First-principles data

DFT (r2SCAN) run on YScTi (space group I4mm), on the lattice of YScZr finished: density of states within about 0.2 eV of the Fermi level = 1.767 states/eV per atom, mean Fermi velocity = 1.867 10⁵ m/s, Drude plasma energy (mean over directions) = 2.689 eV, Drude plasma energy (in the basal plane) = 3.100 eV, Drude plasma energy (along c) = 1.571 eV, resistivity times mean free path, ρλ (mean over directions) = 15.19 10⁻¹⁶ Ω m²